| crystal | system | method | remark | result |
|---|---|---|---|---|
| Si-doped stepped Rh(211) (one substitutional dopant in the top plane) | - | r2SCAN+rVV10 on rescaled rev-vdW-DF2 geometries | the same calculation in rev-vdW-DF2 missed its lab check on pure metals; the slab may have a lower magnetic state | E_f(Si_Rh) with respect to solid Si and Rh -2.42 eV; segregation energy E_seg with respect to the same type of site at a depth of 4.5 Å (negative if this site is favoured) -1.21 eV |
| tungsten in place of an zirconium atom in amorphous Zr41Si11N48 | mean over sites | RPBE on r2SCAN geometries | not checked against measurements; a learned potential made the glass | substitution energy relative to bulk W and bulk Zr 2.81 eV |
| Sb in place of one Si atom 1.5 Å below the Si-terminated CoSi2(111) surface | - | BEEF-vdW on rescaled rev-vdW-DF2 geometries | the same calculation in rev-vdW-DF2 missed its lab check on pure metals; the thin clean slab is slightly more stable with its upper planes slid; metastable, as the impurity lies lower away from the site | substitutional incorporation energy (Sb source: gaseous SbH3 minus 3/2 H2, Si sink: crystalline Si) 0.37 eV; segregation energy E_seg with respect to the same type of site at a depth of 6.1 Å (negative if this site is favoured) -0.01 eV |
| one magnesium atom incorporated in delta-phase Ni2Si at the nickel lattice site 3.8 Å below the (100) surface terminated by nickel | axes b < a < c | r2SCAN+rVV10 on rescaled rev-vdW-DF2 geometries | the same calculation in rev-vdW-DF2 missed its lab check on pure metals; the clean slab may be magnetic | ΔE for host + Mg(s) → host with Mg replacing one Ni + Ni(s, ferromagnetic) 1.65 eV |
| F in place of one Ti atom in the top plane of the Si/Ti-terminated C54-TiSi2(131) surface | axes a < b < c, F relaxes off the site | BEEF-vdW on rescaled rev-vdW-DF2 geometries | the same calculation in rev-vdW-DF2 missed its lab check on pure metals; metastable, as the impurity lies lower away from the site | F_Ti defect formation energy with chemical potentials fixed by gas-phase HF minus ½ H2 for F and the elemental solid for Ti 0.62 eV |
| substitutional Sn at the Ta site 4.0 Å below the Al-terminated Al3Ta(110) surface | Sn relaxes off the site | BEEF-vdW on rescaled rev-vdW-DF2 geometries | the same calculation in rev-vdW-DF2 missed its lab check on pure metals | energy change on replacing one tantalum atom with tin (source: solid α-tin, sink: solid tantalum) 2.92 eV |
| substitutional Sn at a lattice site 3.9 Å below the stepped Ru(10-15) surface | - | r2SCAN+rVV10 on rescaled rev-vdW-DF2 geometries | the same calculation in rev-vdW-DF2 missed its lab check on pure metals | energy change on replacing one ruthenium atom with tin (source: solid α-tin, sink: solid ruthenium) 0.57 eV |
| Ga in place of one Si atom in the top plane of the Si-terminated hexagonal MoSi2(10-11) surface | - | RPBE on rescaled rev-vdW-DF2 geometries | the same calculation in rev-vdW-DF2 missed its lab check on pure metals | substitutional incorporation energy (Ga source: gaseous GaH3 minus 3/2 H2, Si sink: crystalline Si) -1.13 eV; segregation energy E_seg with respect to the same type of site at a depth of 4.5 Å (negative if this site is favoured) -0.55 eV |
| one N-for-Si substitution 5.1 Å deep in PtSi(011) with Si termination | axes b < a < c, N relaxes off the site | rev-vdW-DF2 | this method missed its lab check on pure metals; a whole plane shifted sideways, so it may depend on the slab's size | substitutional incorporation energy (N source: gaseous NH3 minus 3/2 H2, Si sink: crystalline Si) 3.40 eV |
| one Pd-for-Al substitution 5.8 Å deep in RuAl(100) with Al termination | - | r2SCAN+rVV10 on rescaled rev-vdW-DF2 geometries | the same calculation in rev-vdW-DF2 missed its lab check on pure metals | E_f(Pd_Al) with respect to solid Pd and Al 2.50 eV |
| Sb in place of one Si atom 0.6 Å below the Co/Si-terminated CoSi(100) surface | Sb relaxes off the site | RPBE on rescaled rev-vdW-DF2 geometries | the same calculation in rev-vdW-DF2 missed its lab check on pure metals; the clean slab may be magnetic | substitutional incorporation energy (Sb source: gaseous SbH3 minus 3/2 H2, Si sink: crystalline Si) -0.31 eV |
| F in place of one Mo atom 2.5 Å below the Mo(111) surface | F relaxes off the site | r2SCAN+rVV10 on rescaled rev-vdW-DF2 geometries | the same calculation in rev-vdW-DF2 missed its lab check on pure metals; a host atom moved far off its site; metastable, as a structure with a displaced host atom lies over 1 eV lower | F_Mo defect formation energy with chemical potentials fixed by gas-phase HF minus ½ H2 for F and the elemental solid for Mo 3.46 eV; segregation energy E_seg with respect to the same type of site at a depth of 5.2 Å (negative if this site is favoured) -0.38 eV |